DFT results

Q: What does RPBE//rev-vdW-DF2 give for Mo((CH3)3CN)2(N(CH3)2)2 adsorbed on Mo(321) precovered with 16.2 B per nm² (1.67 nm² cell) (remark: the same calculation in rev-vdW-DF2 missed its lab check on clean surfaces; an adsorbed state may be short-lived; the clean surface was searched harder than the layer)?
A: The ΔΔE_ads vs. clean surface (positive = weaker binding) is 0.09 eV.

Task: estimate the rev-vdW-DF2 result for SiH₃CH₃ adsorbed on the Si-terminated NbSi₂(10-12) surface pre-covered by 6.5 Br nm⁻² (1.53 nm² cell) (remark: this method missed its lab check on clean surfaces; the surface itself rearranges; an adsorbed state may be short-lived; it binds differently on the clean surface).
Answer: ΔΔE_ads vs. clean surface (positive = weaker binding) 0.57 eV

Task: estimate the r2SCAN+rVV10//rev-vdW-DF2 result for Si₃H₈/Cl-covered δ-Ni₂Si(100) (b < a < c, Ni-terminated, 5.7 Cl/nm²) (1.05 nm² cell) (remark: the same calculation in rev-vdW-DF2 missed its lab check on clean surfaces; an adsorbed state may be short-lived; it may split as it lands; an adsorbate has partly split).
Answer: ΔΔE_ads vs. clean surface (positive = weaker binding) 2.09 eV

Q: What does r2SCAN+rVV10//rev-vdW-DF2 give for AlClI₂ on Al/Co-terminated CoAl(110) with 6.6 preadsorbed Cl atoms/nm² (0.91 nm² cell) (remark: the same calculation in rev-vdW-DF2 missed its lab check on clean surfaces; the energy of spin polarization is rev-vdW-DF2's; the layer rearranges into a higher form than its reference, and a lower one may exist; an adsorbate has partly split; an adsorbed state may be short-lived; the slab's lower magnetic state isn't used)?
A: The ΔΔE_ads vs. clean surface (positive = weaker binding) is 2.85 eV.

Task: estimate the rev-vdW-DF2 result for the SiH₃ adsorbate on a C54-type TiSi₂(111) slab with Si termination and 1.7 preadsorbed C₆H₆ per nm² (1.82 nm² cell) (remark: this method missed its lab check on clean surfaces; the clean surface's cell may differ in width).
Answer: ΔΔE_ads vs. clean surface (positive = weaker binding) -0.06 eV

Q: What does rev-vdW-DF2 give for RuCp2 adsorbed on Al-terminated RuAl(100) precovered with 16.1 H per nm² (1.61 nm² cell) (remark: this method missed its lab check on clean surfaces; it binds differently on the clean surface)?
A: The ΔΔE_ads vs. clean surface (positive = weaker binding) is -1.15 eV.

Q: What does RPBE//rev-vdW-DF2 give for CH2 adsorbed on Ru(0001) precovered with 1.3 dmpd per nm² (1.59 nm² cell, dmpd: 2,4-dimethylpentadienyl) (remark: the same calculation in rev-vdW-DF2 missed its lab check on clean surfaces; the clean surface's cell may differ in width)?
A: The ΔΔE_ads vs. clean surface (positive = weaker binding) is 0.04 eV.

Task: estimate the optB88-vdW//rev-vdW-DF2 result for ScCp2Cl adsorbed on Al/Sc-terminated Al3Sc(111) precovered with 10.3 Sc per nm² (2.03 nm² cell) (remark: the same calculation in rev-vdW-DF2 missed its lab check on clean surfaces; the program warned about an electronic state; an adsorbed state may be short-lived; it may split as it lands; it binds differently on the clean surface).
Answer: ΔΔE_ads vs. clean surface (positive = weaker binding) -1.90 eV

Task: estimate the optB88-vdW//rev-vdW-DF2 result for HCOO on Ir(211) precovered with C5HF6O2 (hfac) at 1.6 per nm² (1.82 nm² cell, hfac: hexafluoroacetylacetonate) (remark: the same calculation in rev-vdW-DF2 missed its lab check on clean surfaces; the clean surface's cell may differ in width).
Answer: ΔΔE_ads vs. clean surface (positive = weaker binding) 0.00 eV

Task: estimate the rev-vdW-DF2 result for SiH₃SiHSiH₃ on N(CH₃)₂-covered, Si-terminated TaSi₂(10-12) (N(CH₃)₂ coverage 3.9 nm⁻²) (1.53 nm² cell) (remark: this method missed its lab check on clean surfaces; the layer rearranges into a higher form than its reference, and a lower one may exist; an adsorbed state may be short-lived; an adsorbate has partly split).
Answer: ΔΔE_ads vs. clean surface (positive = weaker binding) 0.91 eV

Q: What does optB88-vdW//rev-vdW-DF2 give for the NH₂NH adsorbate on the Rh(111) slab with a pre-existing adlayer of 1.3 Cp rings/nm² (1.57 nm² cell) (remark: the same calculation in rev-vdW-DF2 missed its lab check on clean surfaces; the clean surface's cell may differ in width)?
A: The ΔΔE_ads vs. clean surface (positive = weaker binding) is 0.22 eV.

Task: estimate the r2SCAN+rVV10//rev-vdW-DF2 result for Mo(N(CH3)2)4 adsorbed on Si-terminated tetragonal MoSi2(112) precovered with 4.8 CH3 per nm² (1.65 nm² cell) (remark: the same calculation in rev-vdW-DF2 missed its lab check on clean surfaces; an adsorbed state may be short-lived; it binds differently on the clean surface).
Answer: ΔΔE_ads vs. clean surface (positive = weaker binding) 2.55 eV